Relaxed structures from a DFT study of Cr at the Σ11 (113)[1-10] symmetric tilt grain boundary in bcc Mo

They can include metastable forms and reference structures, such as a clean host or a free molecule. Learned potentials proposed many of the starting structures, and made any amorphous part.

A periodic cell (CrMo167), relaxed in r2SCAN with the first 24 atoms held:
168
Lattice="6.6838 7.3892 0 -6.6838 7.3892 0 0 0 27.1508" pbc="T T T"
Mo -1.114 4.393 0.204
Mo 3.342 4.393 0.204
Mo -5.57 7.175 0.159
Mo -1.114 7.175 0.159
Mo 3.342 7.175 0.159
Mo 1.114 11.782 0.204
Mo -1.114 1.754 0.411
Mo -3.342 9.143 0.411
Mo 1.114 9.143 0.411
Mo -3.342 6.43 1.465
Mo 1.114 6.43 1.465
Mo 5.57 6.43 1.465
Mo -3.342 3.718 1.669
Mo 1.114 3.717 1.669
Mo -1.114 11.107 1.669
Mo -5.57 8.432 25.178
Mo -1.114 8.432 25.178
Mo 3.342 8.432 25.178
Mo 1.114 3.627 25.896
Mo -1.114 11.016 25.896
Mo 3.342 11.016 25.896
Mo -3.342 6.364 26.037
Mo 1.114 6.364 26.037
Mo 5.57 6.364 26.037
Mo -5.57 8.522 2.291
Mo -1.114 8.522 2.292
Mo 3.342 8.522 2.291
Mo -1.115 5.725 2.758
Mo 3.341 5.725 2.757
Mo 1.113 13.114 2.758
Mo -1.115 3.084 3.094
Mo -3.343 10.473 3.096
Mo 1.113 10.473 3.094
Mo -3.342 7.801 3.666
Mo 1.114 7.802 3.664
Mo 5.57 7.802 3.664
Mo -3.343 5.059 4.159
Mo 1.112 5.059 4.157
Mo -1.114 12.448 4.156
Mo 1.115 2.42 4.582
Mo -1.113 9.809 4.582
Mo 3.343 9.81 4.579
Mo -5.57 7.105 5.086
Mo -1.114 7.105 5.087
Mo 3.342 7.105 5.085
Mo -1.116 4.421 5.563
Mo 3.342 4.421 5.56
Mo 1.115 11.811 5.563
Mo -1.114 1.756 6.009
Mo -3.342 9.142 6.014
Mo 1.114 9.145 6.009
Mo 1.113 6.45 6.497
Mo 5.573 6.45 6.497
Mo -3.341 6.451 6.502
Mo -3.341 3.763 6.99
Mo 1.114 3.759 6.984
Mo -1.113 11.148 6.984
Mo -5.568 8.464 7.464
Mo -1.115 8.464 7.464
Mo 3.343 8.468 7.458
Mo 3.343 5.765 7.946
Mo -1.117 5.766 7.955
Mo 1.119 13.155 7.954
Mo -1.112 3.101 8.405
Mo -3.34 10.489 8.405
Mo 1.116 10.491 8.405
Mo -3.341 7.806 8.882
Mo 1.111 7.814 8.861
Mo 5.575 7.814 8.861
Mo -3.341 5.101 9.397
Mo 1.112 5.096 9.373
Mo -1.111 12.485 9.372
Mo 1.115 2.47 9.826
Mo -1.111 9.859 9.825
Mo 3.344 9.86 9.819
Mo -5.557 7.1 10.281
Mo -1.124 7.1 10.281
Mo 3.343 7.104 10.259
Mo -1.121 4.44 10.903
Mo 3.344 4.438 10.903
Mo 1.125 11.829 10.903
Mo -1.109 1.789 11.199
Mo -3.34 9.177 11.209
Mo 1.113 9.178 11.198
Mo 1.114 6.371 11.609
Mo 5.574 6.371 11.608
Mo -3.34 6.408 11.746
Mo -3.34 3.785 12.33
Mo 1.114 3.792 12.33
Mo -1.11 11.182 12.33
Mo -5.532 8.436 12.481
Mo -1.149 8.436 12.481
Mo 3.344 8.431 12.463
Mo 1.107 7.633 13.732
Mo 5.584 7.633 13.732
Cr -3.339 7.741 13.732
Mo -1.114 3.018 13.777
Mo -3.341 10.383 13.778
Mo 1.116 10.407 13.777
Mo -1.176 5.688 13.973
Mo 3.343 5.658 13.99
Mo 1.178 13.078 13.975
Mo -5.534 8.368 15.02
Mo -1.143 8.367 15.02
Mo 3.346 8.362 15.033
Mo 1.113 3.692 15.232
Mo -1.108 11.081 15.233
Mo 3.344 11.074 15.234
Mo -3.34 6.303 15.719
Mo 1.108 6.28 15.85
Mo 5.58 6.279 15.85
Mo -1.109 1.684 16.322
Mo -3.339 9.073 16.309
Mo 1.114 9.073 16.323
Mo -1.121 4.332 16.651
Mo 3.344 4.331 16.651
Mo 1.126 11.721 16.651
Mo -5.555 6.996 17.21
Mo -1.125 6.996 17.21
Mo 3.344 6.997 17.227
Mo 1.115 2.353 17.708
Mo -1.109 9.743 17.708
Mo 3.345 9.74 17.715
Mo -3.341 4.995 18.125
Mo 1.111 4.993 18.138
Mo -1.11 12.383 18.138
Mo -3.341 7.69 18.622
Mo 1.112 7.696 18.64
Mo 5.575 7.696 18.64
Mo -1.112 2.993 19.118
Mo -3.34 10.382 19.115
Mo 1.115 10.382 19.118
Mo -1.116 5.659 19.559
Mo 3.343 5.658 19.565
Mo 1.118 13.048 19.56
Mo -5.568 8.352 20.05
Mo -1.115 8.352 20.05
Mo 3.343 8.355 20.055
Mo 1.115 3.654 20.537
Mo -1.113 11.043 20.538
Mo 3.343 11.046 20.535
Mo -3.342 6.338 21.012
Mo 1.113 6.337 21.015
Mo 5.572 6.337 21.015
Mo -1.113 1.65 21.504
Mo -3.341 9.037 21.499
Mo 1.115 9.039 21.503
Mo -1.115 4.315 21.96
Mo 3.342 4.315 21.961
Mo 1.115 11.705 21.96
Mo -5.569 6.99 22.418
Mo -1.113 6.99 22.417
Mo 3.343 6.99 22.419
Mo 1.115 2.318 22.932
Mo -1.113 9.707 22.933
Mo 3.342 9.708 22.935
Mo -3.343 4.945 23.376
Mo 1.113 4.944 23.377
Mo -1.114 12.334 23.378
Mo -3.342 7.699 23.825
Mo 1.114 7.699 23.826
Mo 5.57 7.699 23.827
Mo -1.115 2.979 24.466
Mo -3.343 10.368 24.464
Mo 1.113 10.368 24.466
Mo -1.113 5.625 24.762
Mo 3.343 5.625 24.762
Mo 1.115 13.014 24.762

A periodic cell (CrMo167), relaxed in r2SCAN with the first 24 atoms held:
168
Lattice="6.6838 7.3892 0 -6.6838 7.3892 0 0 0 27.1508" pbc="T T T"
Mo -1.114 4.393 0.204
Mo 3.342 4.393 0.204
Mo -5.57 7.175 0.159
Mo -1.114 7.175 0.159
Mo 3.342 7.175 0.159
Mo 1.114 11.782 0.204
Mo -1.114 1.754 0.411
Mo -3.342 9.143 0.411
Mo 1.114 9.143 0.411
Mo -3.342 6.43 1.465
Mo 1.114 6.43 1.465
Mo 5.57 6.43 1.465
Mo -3.342 3.718 1.669
Mo 1.114 3.717 1.669
Mo -1.114 11.107 1.669
Mo -5.57 8.432 25.178
Mo -1.114 8.432 25.178
Mo 3.342 8.432 25.178
Mo 1.114 3.627 25.896
Mo -1.114 11.016 25.896
Mo 3.342 11.016 25.896
Mo -3.342 6.364 26.037
Mo 1.114 6.364 26.037
Mo 5.57 6.364 26.037
Mo -5.57 8.522 2.291
Mo -1.114 8.523 2.29
Mo 3.342 8.523 2.29
Mo -1.115 5.726 2.757
Mo 3.341 5.726 2.757
Mo 1.113 13.115 2.756
Mo -1.115 3.085 3.094
Mo -3.343 10.474 3.094
Mo 1.113 10.474 3.094
Mo -3.342 7.804 3.663
Mo 1.114 7.804 3.663
Mo 5.57 7.804 3.663
Mo -3.342 5.061 4.156
Mo 1.113 5.061 4.155
Mo -1.115 12.45 4.155
Mo 1.115 2.422 4.581
Mo -1.113 9.812 4.58
Mo 3.344 9.812 4.58
Mo -5.569 7.107 5.086
Mo -1.114 7.108 5.084
Mo 3.343 7.108 5.084
Mo -1.114 4.424 5.56
Mo 3.342 4.424 5.56
Mo 1.114 11.813 5.56
Mo -1.113 1.758 6.008
Mo -3.342 9.147 6.009
Mo 1.115 9.148 6.007
Mo -3.341 6.453 6.497
Mo 1.116 6.454 6.494
Mo 5.573 6.453 6.497
Mo -3.341 3.763 6.984
Mo 1.115 3.762 6.984
Mo -1.112 11.153 6.984
Mo -5.568 8.468 7.462
Mo -1.114 8.469 7.458
Mo 3.345 8.469 7.458
Mo -1.113 5.769 7.947
Mo 3.345 5.769 7.947
Mo 1.116 13.16 7.953
Mo -1.111 3.104 8.405
Mo -3.339 10.493 8.405
Mo 1.117 10.495 8.402
Mo -3.344 7.818 8.866
Mo 1.116 7.82 8.858
Mo 5.576 7.818 8.866
Mo -3.342 5.102 9.378
Mo 1.116 5.102 9.368
Mo -1.111 12.491 9.377
Mo 1.117 2.474 9.829
Mo -1.113 9.863 9.82
Mo 3.347 9.863 9.82
Mo -5.567 7.113 10.285
Mo -1.117 7.11 10.265
Mo 3.351 7.11 10.265
Mo -1.113 4.444 10.903
Mo 3.348 4.444 10.904
Mo 1.118 11.83 10.903
Mo -1.101 1.796 11.207
Mo -3.347 9.185 11.207
Mo 1.118 9.184 11.197
Mo -3.348 6.382 11.63
Mo 1.117 6.38 11.604
Mo 5.582 6.382 11.63
Mo -3.34 3.794 12.329
Mo 1.117 3.819 12.325
Mo -1.109 11.183 12.329
Mo -1.122 8.44 12.471
Mo 3.356 8.44 12.471
Mo -5.566 8.469 12.538
Mo 1.119 7.636 13.732
Mo -1.11 3.027 13.788
Mo -3.386 7.659 13.759
Mo 5.625 7.658 13.759
Mo -3.342 10.416 13.789
Mo 1.116 10.413 13.78
Mo -1.123 5.662 14.006
Mo 3.357 5.662 14.01
Mo 1.116 13.081 13.999
Mo -1.115 8.361 15.037
Mo 3.354 8.361 15.038
Cr -5.564 8.356 15.081
Mo 1.118 3.637 15.228
Mo -1.109 11.069 15.243
Mo 3.344 11.069 15.242
Mo -3.35 6.272 15.848
Mo 1.117 6.258 15.842
Mo 5.584 6.272 15.848
Mo -1.081 1.669 16.311
Mo -3.368 9.057 16.311
Mo 1.118 9.064 16.328
Mo -1.109 4.314 16.656
Mo 3.344 4.314 16.657
Mo 1.118 11.706 16.663
Mo -5.567 7.007 17.192
Mo -1.113 6.988 17.224
Mo 3.347 6.988 17.224
Mo 1.118 2.335 17.704
Mo -1.112 9.732 17.719
Mo 3.348 9.732 17.719
Mo -3.342 4.985 18.14
Mo 1.116 4.98 18.136
Mo -1.11 12.375 18.14
Mo -3.343 7.687 18.639
Mo 1.116 7.685 18.642
Mo 5.576 7.687 18.639
Mo -1.111 2.983 19.116
Mo -3.339 10.372 19.116
Mo 1.117 10.375 19.122
Mo -1.113 5.651 19.567
Mo 3.344 5.651 19.567
Mo 1.116 13.042 19.565
Mo -5.568 8.345 20.051
Mo -1.113 8.345 20.055
Mo 3.344 8.345 20.055
Mo 1.116 3.647 20.538
Mo -1.113 11.037 20.542
Mo 3.344 11.038 20.542
Mo -3.342 6.331 21.017
Mo 1.115 6.33 21.017
Mo 5.571 6.331 21.017
Mo -1.112 1.643 21.505
Mo -3.34 9.032 21.505
Mo 1.116 9.033 21.506
Mo -1.113 4.31 21.962
Mo 3.343 4.31 21.962
Mo 1.114 11.7 21.962
Mo -5.569 6.986 22.42
Mo -1.113 6.985 22.42
Mo 3.344 6.985 22.42
Mo 1.115 2.315 22.933
Mo -1.113 9.704 22.934
Mo 3.343 9.704 22.934
Mo -3.343 4.941 23.38
Mo 1.114 4.941 23.379
Mo -1.114 12.33 23.38
Mo -3.342 7.697 23.826
Mo 1.114 7.697 23.826
Mo 5.57 7.697 23.826
Mo -1.114 2.977 24.467
Mo -3.342 10.366 24.467
Mo 1.114 10.366 24.468
Mo -1.113 5.623 24.763
Mo 3.343 5.623 24.763
Mo 1.115 13.013 24.763

A periodic cell (CrMo167, net moment 0.4 μB), relaxed in r2SCAN with the first 24 atoms held:
168
Lattice="6.6838 7.3892 0 -6.6838 7.3892 0 0 0 27.1508" pbc="T T T"
Mo -1.114 4.393 0.204
Mo 3.342 4.393 0.204
Mo -5.57 7.175 0.159
Mo -1.114 7.175 0.159
Mo 3.342 7.175 0.159
Mo 1.114 11.782 0.204
Mo -1.114 1.754 0.411
Mo -3.342 9.143 0.411
Mo 1.114 9.143 0.411
Mo -3.342 6.43 1.465
Mo 1.114 6.43 1.465
Mo 5.57 6.43 1.465
Mo -3.342 3.718 1.669
Mo 1.114 3.717 1.669
Mo -1.114 11.107 1.669
Mo -5.57 8.432 25.178
Mo -1.114 8.432 25.178
Mo 3.342 8.432 25.178
Mo 1.114 3.627 25.896
Mo -1.114 11.016 25.896
Mo 3.342 11.016 25.896
Mo -3.342 6.364 26.037
Mo 1.114 6.364 26.037
Mo 5.57 6.364 26.037
Mo -5.57 8.518 2.292
Mo -1.114 8.518 2.291
Mo 3.342 8.518 2.291
Mo -1.115 5.72 2.757
Mo 3.341 5.72 2.757
Mo 1.113 13.11 2.757
Mo -1.115 3.078 3.093
Mo -3.343 10.467 3.093
Mo 1.113 10.467 3.092
Mo -3.342 7.795 3.665
Mo 1.114 7.795 3.665
Mo 5.57 7.795 3.665
Mo -3.343 5.051 4.154
Mo 1.113 5.05 4.154
Mo -1.114 12.44 4.154
Mo 1.115 2.41 4.582
Mo -1.113 9.801 4.58
Mo 3.344 9.801 4.58
Mo -5.569 7.094 5.086
Mo -1.114 7.094 5.084
Mo 3.343 7.094 5.084
Mo -1.114 4.409 5.56
Mo 3.342 4.408 5.56
Mo 1.114 11.799 5.56
Mo -1.113 1.741 6.01
Mo -3.342 9.131 6.01
Mo 1.115 9.132 6.008
Mo -3.341 6.436 6.497
Mo 1.116 6.435 6.495
Mo 5.573 6.436 6.497
Mo -3.34 3.746 6.98
Mo 1.116 3.743 6.984
Mo -1.113 11.135 6.98
Mo -5.568 8.447 7.466
Mo -1.114 8.448 7.458
Mo 3.345 8.449 7.458
Mo -1.113 5.749 7.946
Mo 3.345 5.749 7.946
Mo 1.116 13.14 7.954
Mo -1.111 3.08 8.406
Mo -3.339 10.47 8.406
Mo 1.117 10.473 8.4
Mo -3.345 7.793 8.868
Mo 1.116 7.792 8.861
Mo 5.578 7.793 8.868
Mo -3.343 5.078 9.376
Mo 1.116 5.074 9.373
Mo -1.11 12.467 9.376
Mo 1.117 2.441 9.828
Mo -1.114 9.837 9.81
Mo 3.348 9.837 9.81
Mo -5.567 7.097 10.31
Mo -1.114 7.082 10.267
Mo 3.347 7.082 10.267
Mo -1.108 4.412 10.897
Mo 3.343 4.412 10.897
Mo 1.118 11.801 10.892
Mo -1.082 1.76 11.208
Mo -3.368 9.149 11.208
Mo 1.118 9.156 11.192
Mo 1.118 6.341 11.618
Mo -3.349 6.35 11.621
Mo 5.584 6.35 11.621
Mo 1.117 3.736 12.329
Mo -3.334 3.763 12.312
Mo -1.116 11.152 12.312
Cr -5.566 8.443 12.426
Mo -1.116 8.422 12.46
Mo 3.352 8.422 12.46
Mo 1.12 7.631 13.735
Mo -3.382 7.657 13.718
Mo 5.62 7.657 13.719
Mo -1.107 3.026 13.765
Mo -3.344 10.415 13.765
Mo 1.117 10.41 13.765
Mo 1.116 13.064 13.846
Mo -1.12 5.664 13.953
Mo 3.352 5.665 13.952
Mo -5.564 8.407 14.969
Mo -1.119 8.386 15.029
Mo 3.357 8.386 15.03
Mo -3.344 3.713 15.225
Mo 1.118 3.725 15.238
Mo -1.105 11.102 15.225
Mo -3.347 6.302 15.838
Mo 5.581 6.302 15.838
Mo 1.117 6.299 15.86
Mo -1.103 1.707 16.312
Mo -3.345 9.096 16.312
Mo 1.118 9.092 16.322
Mo -1.114 4.35 16.649
Mo 3.35 4.349 16.649
Mo 1.117 11.739 16.643
Mo -5.567 7.021 17.206
Mo -1.117 7.016 17.222
Mo 3.351 7.016 17.223
Mo 1.118 2.368 17.703
Mo -1.11 9.76 17.71
Mo 3.346 9.76 17.71
Mo -3.342 5.009 18.135
Mo 1.116 5.01 18.143
Mo -1.11 12.398 18.135
Mo -3.342 7.713 18.639
Mo 1.116 7.714 18.646
Mo 5.574 7.713 18.639
Mo -1.111 3.007 19.117
Mo -3.339 10.396 19.117
Mo 1.117 10.397 19.119
Mo -1.113 5.671 19.564
Mo 3.345 5.671 19.564
Mo 1.116 13.062 19.56
Mo -5.568 8.365 20.05
Mo -1.113 8.366 20.053
Mo 3.344 8.366 20.053
Mo 1.116 3.665 20.537
Mo -1.112 11.056 20.538
Mo 3.343 11.056 20.538
Mo -3.341 6.349 21.016
Mo 1.115 6.349 21.018
Mo 5.572 6.349 21.016
Mo -1.112 1.659 21.506
Mo -3.34 9.049 21.505
Mo 1.116 9.049 21.508
Mo -1.113 4.324 21.961
Mo 3.343 4.324 21.961
Mo 1.115 11.714 21.961
Mo -5.569 6.998 22.417
Mo -1.113 6.998 22.419
Mo 3.344 6.998 22.419
Mo 1.115 2.325 22.933
Mo -1.113 9.714 22.934
Mo 3.344 9.714 22.934
Mo -3.342 4.95 23.378
Mo 1.114 4.95 23.378
Mo -1.114 12.34 23.378
Mo -3.342 7.704 23.827
Mo 1.114 7.705 23.828
Mo 5.57 7.705 23.828
Mo -1.114 2.983 24.466
Mo -3.343 10.372 24.467
Mo 1.114 10.373 24.467
Mo -1.113 5.628 24.763
Mo 3.343 5.628 24.763
Mo 1.115 13.017 24.763

A periodic cell (CrMo167, net moment 0.6 μB), relaxed in r2SCAN with the first 24 atoms held:
168
Lattice="6.6838 7.3892 0 -6.6838 7.3892 0 0 0 27.1508" pbc="T T T"
Mo -1.114 4.393 0.204
Mo 3.342 4.393 0.204
Mo -5.57 7.175 0.159
Mo -1.114 7.175 0.159
Mo 3.342 7.175 0.159
Mo 1.114 11.782 0.204
Mo -1.114 1.754 0.411
Mo -3.342 9.143 0.411
Mo 1.114 9.143 0.411
Mo -3.342 6.43 1.465
Mo 1.114 6.43 1.465
Mo 5.57 6.43 1.465
Mo -3.342 3.718 1.669
Mo 1.114 3.717 1.669
Mo -1.114 11.107 1.669
Mo -5.57 8.432 25.178
Mo -1.114 8.432 25.178
Mo 3.342 8.432 25.178
Mo 1.114 3.627 25.896
Mo -1.114 11.016 25.896
Mo 3.342 11.016 25.896
Mo -3.342 6.364 26.037
Mo 1.114 6.364 26.037
Mo 5.57 6.364 26.037
Mo -5.57 8.523 2.289
Mo -1.114 8.523 2.289
Mo 3.342 8.523 2.289
Mo -1.115 5.726 2.756
Mo 3.341 5.726 2.756
Mo 1.113 13.115 2.756
Mo -1.115 3.085 3.094
Mo -3.343 10.474 3.094
Mo 1.113 10.475 3.093
Mo -3.342 7.804 3.662
Mo 1.114 7.804 3.662
Mo 5.57 7.804 3.662
Mo -3.343 5.061 4.154
Mo 1.113 5.062 4.154
Mo -1.114 12.451 4.154
Mo 1.115 2.423 4.58
Mo -1.113 9.812 4.579
Mo 3.343 9.812 4.579
Mo -5.569 7.108 5.084
Mo -1.114 7.108 5.082
Mo 3.343 7.108 5.082
Mo -1.114 4.425 5.559
Mo 3.342 4.424 5.558
Mo 1.114 11.813 5.56
Mo -1.113 1.759 6.008
Mo -3.342 9.148 6.008
Mo 1.115 9.148 6.005
Mo -3.341 6.455 6.495
Mo 1.116 6.455 6.492
Mo 5.572 6.455 6.495
Mo -3.341 3.763 6.98
Mo 1.115 3.766 6.98
Mo -1.113 11.153 6.98
Mo -5.568 8.471 7.458
Mo -1.115 8.47 7.457
Mo 3.346 8.47 7.456
Mo -1.112 5.77 7.945
Mo 3.343 5.771 7.944
Mo 1.116 13.159 7.948
Mo -1.11 3.107 8.401
Mo -3.341 10.496 8.4
Mo 1.117 10.492 8.403
Mo -3.341 7.819 8.863
Mo 1.116 7.817 8.857
Mo 5.573 7.819 8.863
Mo -3.34 5.099 9.371
Mo 1.116 5.112 9.376
Mo -1.112 12.488 9.371
Mo 1.117 2.488 9.82
Mo -1.113 9.862 9.817
Mo 3.346 9.862 9.818
Mo -5.567 7.111 10.269
Mo -1.096 7.1 10.264
Mo 3.329 7.1 10.264
Mo -1.097 4.461 10.904
Mo 3.332 4.461 10.904
Mo 1.117 11.82 10.901
Mo -1.108 1.806 11.198
Mo -3.342 9.195 11.198
Mo 1.117 9.155 11.195
Cr 1.117 6.392 11.521
Mo -3.344 6.37 11.612
Mo 5.578 6.37 11.612
Mo -3.343 3.781 12.319
Mo 1.117 3.891 12.317
Mo -1.106 11.17 12.32
Mo -1.103 8.413 12.454
Mo 3.337 8.413 12.454
Mo -5.567 8.471 12.468
Mo 1.119 7.469 13.651
Mo -3.346 7.644 13.734
Mo 5.583 7.644 13.734
Mo -1.115 3.023 13.773
Mo -3.336 10.412 13.774
Mo 1.117 10.368 13.768
Mo 1.116 13.027 13.948
Mo -1.138 5.656 13.988
Mo 3.371 5.656 13.989
Mo -1.097 8.347 15.022
Mo 3.334 8.347 15.022
Mo -5.565 8.366 15.046
Mo 1.117 3.685 15.23
Mo -1.105 11.065 15.233
Mo 3.339 11.066 15.233
Mo -3.346 6.267 15.848
Mo 5.58 6.267 15.848
Mo 1.117 6.264 15.866
Mo -1.113 1.681 16.326
Mo 1.117 9.042 16.299
Mo -3.336 9.07 16.326
Mo -1.113 4.319 16.659
Mo 3.348 4.319 16.659
Mo 1.117 11.698 16.651
Mo -5.567 6.986 17.228
Mo -1.116 6.988 17.224
Mo 3.35 6.988 17.224
Mo 1.118 2.347 17.722
Mo -1.108 9.729 17.712
Mo 3.344 9.729 17.712
Mo -3.342 4.981 18.141
Mo 1.116 4.984 18.145
Mo -1.111 12.37 18.141
Mo -3.34 7.688 18.645
Mo 1.117 7.689 18.647
Mo 5.573 7.688 18.645
Mo -1.112 2.984 19.124
Mo -3.339 10.374 19.125
Mo 1.117 10.369 19.114
Mo -1.114 5.65 19.57
Mo 3.345 5.65 19.57
Mo 1.116 13.038 19.569
Mo -5.568 8.345 20.057
Mo -1.113 8.345 20.056
Mo 3.344 8.345 20.056
Mo 1.116 3.648 20.547
Mo -1.111 11.036 20.541
Mo 3.343 11.036 20.541
Mo -3.342 6.331 21.02
Mo 1.115 6.331 21.02
Mo 5.572 6.331 21.02
Mo -1.112 1.643 21.508
Mo -3.34 9.032 21.508
Mo 1.116 9.033 21.509
Mo -1.114 4.31 21.965
Mo 3.343 4.31 21.965
Mo 1.115 11.698 21.962
Mo -5.569 6.985 22.423
Mo -1.113 6.985 22.422
Mo 3.343 6.985 22.422
Mo 1.115 2.315 22.934
Mo -1.113 9.704 22.935
Mo 3.343 9.704 22.935
Mo -3.343 4.94 23.381
Mo 1.113 4.941 23.383
Mo -1.114 12.33 23.381
Mo -3.342 7.696 23.828
Mo 1.114 7.697 23.828
Mo 5.57 7.696 23.828
Mo -1.114 2.976 24.468
Mo -3.342 10.366 24.468
Mo 1.114 10.366 24.469
Mo -1.113 5.623 24.764
Mo 3.343 5.623 24.764
Mo 1.115 13.012 24.763

A periodic cell (CrMo167, net moment 0.2 μB), relaxed in r2SCAN with the first 24 atoms held:
168
Lattice="6.6838 7.3892 0 -6.6838 7.3892 0 0 0 27.1508" pbc="T T T"
Mo -1.114 4.393 0.204
Mo 3.342 4.393 0.204
Mo -5.57 7.175 0.159
Mo -1.114 7.175 0.159
Mo 3.342 7.175 0.159
Mo 1.114 11.782 0.204
Mo -1.114 1.754 0.411
Mo -3.342 9.143 0.411
Mo 1.114 9.143 0.411
Mo -3.342 6.43 1.465
Mo 1.114 6.43 1.465
Mo 5.57 6.43 1.465
Mo -3.342 3.718 1.669
Mo 1.114 3.717 1.669
Mo -1.114 11.107 1.669
Mo -5.57 8.432 25.178
Mo -1.114 8.432 25.178
Mo 3.342 8.432 25.178
Mo 1.114 3.627 25.896
Mo -1.114 11.016 25.896
Mo 3.342 11.016 25.896
Mo -3.342 6.364 26.037
Mo 1.114 6.364 26.037
Mo 5.57 6.364 26.037
Mo -5.57 8.519 2.289
Mo -1.114 8.519 2.29
Mo 3.342 8.519 2.29
Mo -1.115 5.721 2.755
Mo 3.341 5.721 2.755
Mo 1.113 13.11 2.756
Mo -1.115 3.079 3.092
Mo -3.343 10.468 3.092
Mo 1.113 10.468 3.091
Mo -3.342 7.797 3.662
Mo 1.114 7.797 3.663
Mo 5.57 7.796 3.662
Mo -3.343 5.052 4.153
Mo 1.113 5.052 4.151
Mo -1.115 12.441 4.153
Mo 1.115 2.413 4.579
Mo -1.113 9.802 4.578
Mo 3.343 9.802 4.579
Mo -5.57 7.096 5.081
Mo -1.114 7.096 5.082
Mo 3.342 7.096 5.082
Mo -1.115 4.411 5.556
Mo 3.343 4.411 5.556
Mo 1.114 11.799 5.559
Mo -1.114 1.744 6.005
Mo -3.341 9.133 6.005
Mo 1.114 9.133 6.005
Mo -3.341 6.438 6.492
Mo 1.116 6.438 6.492
Mo 5.572 6.438 6.492
Mo -3.342 3.745 6.98
Mo 1.115 3.747 6.974
Mo -1.112 11.134 6.98
Mo -5.569 8.452 7.455
Mo -1.113 8.451 7.456
Mo 3.344 8.451 7.456
Mo -1.114 5.75 7.942
Mo 3.344 5.75 7.943
Mo 1.115 13.138 7.945
Mo -1.112 3.085 8.398
Mo -3.339 10.474 8.398
Mo 1.116 10.469 8.409
Mo -3.341 7.797 8.858
Mo 1.116 7.799 8.856
Mo 5.572 7.797 8.858
Mo -3.342 5.077 9.37
Mo 1.115 5.08 9.366
Mo -1.112 12.466 9.37
Mo 1.116 2.457 9.812
Mo -1.11 9.839 9.82
Mo 3.343 9.838 9.82
Mo -5.568 7.082 10.262
Mo -1.116 7.084 10.261
Mo 3.348 7.085 10.261
Mo -1.114 4.42 10.903
Mo 3.348 4.42 10.903
Mo 1.117 11.796 10.907
Mo -1.112 1.775 11.194
Mo 1.117 9.136 11.222
Mo -3.339 9.164 11.194
Mo -3.345 6.348 11.613
Mo 5.578 6.348 11.613
Mo 1.116 6.351 11.607
Mo -3.345 3.763 12.328
Mo 1.116 3.781 12.333
Mo -1.106 11.152 12.328
Mo -5.568 8.423 12.459
Mo -1.099 8.405 12.473
Mo 3.331 8.405 12.473
Mo -3.342 7.632 13.737
Mo 5.577 7.632 13.737
Mo -1.117 3.016 13.782
Mo 1.118 7.445 13.825
Mo -3.335 10.406 13.782
Mo 1.116 10.367 13.784
Mo -1.121 5.663 14.011
Mo 3.35 5.664 14.012
Mo 1.115 13.03 13.972
Mo -5.566 8.401 15.037
Mo -1.101 8.353 15.045
Mo 3.337 8.353 15.045
Mo 1.116 3.785 15.246
Mo -1.108 11.08 15.24
Mo 3.341 11.08 15.24
Mo -3.348 6.285 15.861
Mo 5.581 6.284 15.861
Cr 1.116 6.295 15.966
Mo -1.108 1.708 16.321
Mo -3.343 9.097 16.321
Mo 1.117 9.058 16.322
Mo -1.098 4.362 16.651
Mo 3.331 4.362 16.651
Mo 1.117 11.72 16.656
Mo -5.568 7.012 17.225
Mo -1.094 7 17.223
Mo 3.327 7 17.223
Mo 1.117 2.377 17.715
Mo -1.113 9.752 17.715
Mo 3.347 9.752 17.715
Mo -3.341 5.002 18.144
Mo 1.115 5.015 18.14
Mo -1.113 12.391 18.144
Mo -3.342 7.71 18.646
Mo 1.116 7.707 18.648
Mo 5.574 7.71 18.645
Mo -1.11 3.004 19.123
Mo -3.342 10.394 19.123
Mo 1.116 10.389 19.119
Mo -1.113 5.669 19.57
Mo 3.344 5.668 19.57
Mo 1.115 13.056 19.568
Mo -5.569 8.362 20.056
Mo -1.114 8.361 20.055
Mo 3.345 8.361 20.055
Mo 1.115 3.664 20.545
Mo -1.112 11.052 20.543
Mo 3.343 11.052 20.543
Mo -3.342 6.347 21.019
Mo 1.115 6.346 21.021
Mo 5.572 6.347 21.019
Mo -1.112 1.657 21.508
Mo -3.34 9.047 21.508
Mo 1.116 9.046 21.509
Mo -1.114 4.322 21.964
Mo 3.343 4.322 21.965
Mo 1.114 11.711 21.963
Mo -5.569 6.996 22.421
Mo -1.114 6.996 22.422
Mo 3.344 6.996 22.422
Mo 1.115 2.324 22.935
Mo -1.113 9.713 22.935
Mo 3.343 9.713 22.935
Mo -3.342 4.949 23.38
Mo 1.113 4.95 23.381
Mo -1.114 12.338 23.381
Mo -3.342 7.703 23.83
Mo 1.115 7.703 23.829
Mo 5.57 7.703 23.83
Mo -1.114 2.982 24.468
Mo -3.343 10.371 24.468
Mo 1.113 10.372 24.469
Mo -1.113 5.627 24.764
Mo 3.343 5.627 24.764
Mo 1.115 13.016 24.764
